DFT results

reduced-density amorphous InGaZnO₄ (ρ = 5.24 g cm⁻³), O atom (neighbours Ga at 1.80 Å (which has 4 O), Zn at 1.95 Å (4 O), Ga at 1.95 Å (5 O)), pristine structure from quench run 2
functional: r²SCAN
remark: not checked against measurements; a learned potential made the glass
initial-state O 1s binding energy relative to the average for oxygen in the defect-free film: 0.02 eV

SiO₂ (amorphous, ordinary density, from bond switching), one He atom, at the bottleneck of one simulation cell, within a ring of 8 Si and 8 O, centered 2.12 Å from the nearest atom of the unperturbed glass, shortest contact He···O 2.34 Å
functional: r2SCAN on r2SCAN+rVV10 geometries
remark: the same calculation in r2SCAN+rVV10 missed its lab check on average over such films; the glass is a bond-switching model
energy barrier for permeation from the gas phase to the highest saddle point on the most favourable path through the glass: 0.25 eV
diffusion barrier (highest point on the lowest-barrier path through the glass, relative to the lowest-energy site): 0.25 eV

water attack on the SiN_x model cluster Si(NH₂)(OH)₂-NH₂ in the aqueous phase with rupture of the Si–N bond, 3 additional explicit water molecules, pure water, associative mechanism
functional: PBE0-D3(BJ)/SMD//B3LYP-D4
remark: this method missed its lab check; ωB97M-V's Si-N barriers are far below those from measured etch rates
overall free-energy barrier ΔG‡ (25 °C, largest climb from the reactants or any earlier minimum): 52.2 kJ/mol
log10(k_Eyring/s⁻¹) per bond at 25 °C in pure water: 3.6

rutile cell of 8 TiO₂ formula units with 2 Ti replaced with Sc and 1 O atom removed, most stable configuration found, (101)-oriented film pseudomorphic on RuO₂, P1 symmetry
functional: PBEsol
remark: not checked against measurements
minimum Γ-point optical phonon wavenumber (23-atom cell, without LO/TO splitting): 81 cm⁻¹
highest zone-centre optical phonon frequency in the 23-atom cell without LO-TO splitting: 846 cm⁻¹

amorphous multicomponent oxide with In, Ga and Zn cations in a mole ratio of 5:1:3, Zn atom (neighbours O at 1.95, 1.95, 1.95 and 2.05 Å; nearest metal In at 2.92 Å), pristine structure from quench run 1
functional: r2SCAN ΔSCF
remark: not checked against measurements; a learned potential made the glass
Zn 2p core-level binding energy shift relative to the Zn average in the defect-free film: 0.15 eV

free-standing (010) slab of nonpolar orthorhombic (Pbcn) HfO₂ with 8 cation layers, bare slab, Miller indices for a 4.9 × 5.7 × 5.2 Å cell
functional: r2SCAN+rVV10
remark: not checked against measurements
effective coordination number in cation layer 1 from the surface, averaged over both faces: 4.8
effective coordination number in cation layer 2 from the surface, averaged over both faces: 5.8
effective coordination number in cation layer 3 from the surface, averaged over both faces: 5.9
effective coordination number in cation layer 4 from the surface, averaged over both faces: 5.9

gas-phase reaction AsEt3 → AsHEt2 + C2H4
functional: ωB97M-V//PBE0-D3(BJ)
remark: not checked against measurements
ΔH_298K for the reaction: 109.3 kJ/mol
Gibbs energy change on reaction at 298 K and 1 bar: 61 kJ/mol
Gibbs energy change on reaction at 500 K and 1 bar: 27 kJ/mol
Gibbs energy change on reaction at 700 K and 1 bar: -7 kJ/mol

solid CH3BCl5NSi (SMILES CN(B(Cl)Cl)[Si](Cl)(Cl)Cl), molecular solid, P21/m, 2 f.u. per primitive cell
functional: rev-vdW-DF2
shortest intermolecular Cl···H distance: 2.92 Å

bare W(110), ordered monolayer of the carboxylic acid C7H6O2 (R-COOH → RCOO* + ½ H2, R = phenyl), 4.04 molecules per nm², 2 per cell
functional: r2SCAN+rVV10 on rev-vdW-DF2 geometries
remark: this kind of calculation missed its lab check; such changes were mostly too negative
work function shift ΔΦ on coating: -2.17 eV

c-indium(III) oxide, defect pair of the O self-interstitial and the O self-interstitial, charge +1, spin 1/2, about C1 symmetry, nucleus: In with 6 O at 2.13 to 2.24 Å, 4.89 Å from the atom with the most spin
functional: PBEsol on HSE06 geometries
remark: the isotropic part lacks core polarization
¹¹⁵In isotropic hyperfine constant: -4.96 MHz
¹¹⁵In dipolar hyperfine coupling T (A∥ = A_iso + 2T): 0.80 MHz

monoclinic zirconium dioxide, C in an interstitial position, q = -1, S = 1/2, approximately C1 symmetry
functional: HSE06
remark: this charge is never the stable one
summed spin population Σρ(C): 0.57 electrons
summed spin population Σρ(O): 0.30 electrons
summed spin population Σρ(Zr): 0.14 electrons

amorphous HfO2 between TaN(001) electrodes with 4.8 more O per nm², interstitial O (2.2 Å into the amorphous HfO2 from the electrode's outer plane; nearest its centre are O at 0.0 Å, Ta at 2.0 Å and Hf at 2.0 Å) in a stack
functional: PBEsol on r2SCAN geometries
remark: atoms' shifts narrowly missed their lab check; one small model of the interface; the stack has a lower, rebuilt form
initial-state contribution to the defect-induced Ta 4f binding-energy shift of an atom 3.4 Å from the defect's center: 0.10 eV
initial-state contribution to the defect-induced N 1s binding-energy shift of an atom 3.6 Å from the defect's center: -0.01 eV
initial-state contribution to the defect-induced Ta 4f binding-energy shift of an atom 3.6 Å from the defect's center: 0.08 eV